Simulation summary

We ran r2SCAN, averaged at 300 K on BeCN2 (space group Pc, #7) and found that its average hole effective mass is 0.90 m₀.